According to a mean-field microkinetic model on r2SCAN+rVV10//rev-vdW-DF2 (worse than guessing on published processes), thermal ALD of Co on Co(0001) from CoCp(CO)2, then O₂, then CH₃OH (doses: 10 Pa for 2 s then 100 Pa for 10 s then 100 Pa for 10 s, with 5 s purges) (remark: this model missed its lab check; the model has no sink for the precursor's carbon, so any that stays limits growth; saturation is unsure, as dense layers rebuild the surface; self-limited growth, with solid C favoured; the cycles swing, perhaps falsely, and their mean is taken) has a net Co growth per cycle (200 °C) of 4.0 atoms/nm². According to a mean-field microkinetic model on r2SCAN+rVV10//rev-vdW-DF2 (worse than guessing on published processes), thermal ALD of CoSi₂ on Si-terminated CoSi₂(111) using Co(iPr-amd)2, SiCl₄ and H₂ dosed in that order (doses: 10 Pa for 2 s then 100 Pa for 10 s then 100 Pa for 10 s, with 5 s purges, iPr-amd: N,N'-diisopropylacetamidinate) (remark: this model missed its lab check; growth from the precursor alone may be false; the precursor already loosens a ligand as it lands; the model has no sink for the precursor's carbon, so any that stays limits growth; the precursor may be bound too weakly, as this method favours another spin; saturation is unsure, as dense layers rebuild the surface; self-limited growth, off the film's composition, with solid Si3N4 favoured; not yet steady) has a net Co growth per cycle (400 °C) of 1.6 atoms/nm².